Q: What does RPBE on r²SCAN geometries give for dissolved Mn in titanium boride TiB₂ in P6/mmm (chemical potentials bounded by the elemental phases or spontaneous vacancy formation, competing compounds not considered) (remark: the same calculation in r2SCAN missed its lab check; may not be converged with the cell's size; this route is in doubt)?
A: The equilibrium activation energy of diffusion by Ti vacancies, from its most stable site (Ti-rich) is 9.97 eV and the equilibrium activation energy of diffusion by Ti vacancies, from its most stable site (B-rich) is 6.87 eV.

Q: What does optB86b-vdW on r²SCAN geometries give for dissolved Cr in titanium silicide TiSi in Pnma (chemical potentials bounded by the elemental phases or spontaneous vacancy formation, competing compounds not considered) (remark: the same calculation in r2SCAN missed its lab check)?
A: The equilibrium activation energy of diffusion by Ti vacancies, from its most stable site (Ti-rich) is 7.10 eV and the equilibrium activation energy of diffusion by Ti vacancies, from its most stable site (Si-rich) is 4.56 eV.

Q: What does PBEsol on r²SCAN geometries give for dissolved La in titanium carbide TiC in Fm3̄m (chemical potentials bounded by the elemental phases or spontaneous vacancy formation, competing compounds not considered) (remark: the same calculation in r2SCAN missed its lab check; this route is in doubt)?
A: The equilibrium activation energy of diffusion by Ti vacancies, from its most stable site (Ti-rich) is 6.54 eV and the equilibrium activation energy of diffusion by Ti vacancies, from its most stable site (C-rich) is 5.87 eV.

Q: What does PBEsol on r²SCAN geometries give for dissolved Hf in intermetallic RuTi in Pm3̄m (chemical potentials bounded by the elemental phases or spontaneous vacancy formation, competing compounds not considered) (remark: the same calculation in r2SCAN missed its lab check)?
A: The equilibrium activation energy of diffusion by Ti vacancies, from its most stable site (Ru-rich) is 4.81 eV and the equilibrium activation energy of diffusion by Ti vacancies, from its most stable site (Ti-rich) is 6.32 eV.

Task: estimate the r2SCAN meta-GGA result for dissolved Cd in titanium nitride Ti₂N in P4₂/mnm (chemical potentials bounded by the elemental phases or spontaneous vacancy formation, competing compounds not considered) (remark: this method missed its lab check; this route is in doubt).
Answer: equilibrium activation energy of diffusion by Ti vacancies, from its most stable site (Ti-rich) 5.20 eV and equilibrium activation energy of diffusion by Ti vacancies, from its most stable site (N-rich) 3.00 eV